At the rev-vdW-DF2 level, Si2H6(ads) → 2 SiH3(ads) on Mo(110) with 10.7 preadsorbed O atoms per nm² (slab area 1.12 × 10⁻¹⁴ cm² per cell) (remark: not checked against measurements; the layer rearranges into a higher form than its reference, and a lower one may exist; an adsorbate has partly split; an adsorbed state may be short-lived; it may split as it lands; the layer has a lower arrangement that the search missed) shows a reaction energy at infinite separation of the adsorbed species of -1.53 eV. At the RPBE//rev-vdW-DF2 level, cyclo[C(C(CH2)2)CHCHC(CH3)CHCH](ads) + O(ads) → cyclo[C(C(CH2)2)CCHC(CH3)CHCH](ads) + OH(ads) on Ru(10-15) (remark: not checked against measurements) shows a reaction energy at infinite separation of the adsorbed species of 0.57 eV.